AuHgCuLa (space group No. 12), 2 + 2 superlattice
functional: vdW-DF3-opt2
remark: doubtful: it includes the strain energy of another functional's geometry
formation energy: -0.42 eV per atom

MoWCr10 (space group Pmma), 2 + 2 superlattice
functional: BEEF-vdW
remark: doubtful: it includes the strain energy of another functional's geometry
formation energy: 0.08 eV per atom